DFT-r2SCAN run on BaFe2S3 [Amm2] finished: density = 4.26 g/cm³, cohesive energy = 4.61 eV/atom